DFT results

* Cs2TlWF6 in Fm-3m: r2SCAN+U nearest neighbours (W–F) 2.08 Å, nearest neighbours (Tl–F) 2.64 Å, nearest neighbours (Cs–F) 3.35 Å
* SrLa5As6 in C2/m: r2SCAN+rVV10 interband ε2 (3 eV) 5.5, interband ε2 (5 eV) 7.9
* TiNi2Ru in P4/mmm: DFT (r2SCAN) resistivity times mean free path along worst axis 10.8 ×10⁻¹⁶ Ω m², spin polarisation of current -16 %
* C13H14N4O3S in P-1: r2SCAN+rVV10 energy of formation -0.22 eV/atom
* Rb2Ag2SrBr6 in C2/m: r2SCAN+rVV10 mean Bader basin volume (Rb) 30.9 Å³, mean Bader basin volume (Ag) 24.3 Å³, mean Bader basin volume (Sr) 19.4 Å³, mean Bader basin volume (Br) 42.3 Å³
* BiF3 in P-3c1: DFT (r2SCAN) electron density of states mass 6.1 m_e, effective density of conduction states at 300 K 3.8e+20 per cm³, distance to the next conduction band 0.00 eV, hole mass 4.9 m_e, hole density of states mass 13 m_e, effective density of valence states at 300 K 1.1e+21 per cm³
* Rb2ZnSiTe4 in I-42m: r2SCAN+rVV10 theoretical band gap 1.33 eV
* SrZnOTe in Pnma: DFT (r2SCAN) bulk over shear modulus 2.17, longitudinal sound speed 4.02 km/s, transverse sound speed 2.15 km/s, mean sound speed 2.40 km/s, Debye temperature 248 K, minimum lattice thermal conductivity 0.56 W/(m K)
* BaLaNpO6 in P-31c: DFT (r2SCAN) mean Bader basin volume (Ba) 26.8 Å³, mean Bader basin volume (La) 20.4 Å³, mean Bader basin volume (Np) 13.5 Å³, mean Bader basin volume (O) 17.5 Å³
* La6Rh2O in P2_1/c: DFT (r2SCAN) theoretical band gap 0.00 eV
* Mn2CrTe4 in Imma: hybrid DFT (HSE06) theoretical band gap 0.00 eV
* Zn2Fe3RhO8 in R-3m: r2SCAN+U mean Bader basin volume (Zn) 10.8 Å³, mean Bader basin volume (Fe) 7.5 Å³, mean Bader basin volume (Rh) 11.7 Å³, mean Bader basin volume (O) 11.9 Å³